Task: estimate the PBEsol result for PdCuIn4 [#97] (remark: doubtful: the k-mesh, or the interpolation on it, may be too coarse).
Answer: DOS near EF (about ±0.2 eV) 0.386 states/eV per atom

Task: estimate the PBE result for Pb2ZrTiO6 [I4mm] (+1.5% uniaxial strain along [001]) (remark: doubtful).
Answer: electron effective mass m* 0.95 m_e